* Li<sub>2</sub>Ga<sub>2</sub>SeS<sub>3</sub> (C2): SevenNet-l3i5+D3(BJ) (machine-learned potential) formation energy per atom -1.08 eV/atom
* Tl<sub>2</sub>CdGeS<sub>4</sub> (I-42m): PET-MAD-S 1.6 (machine-learned potential) formation energy per atom -0.61 eV/atom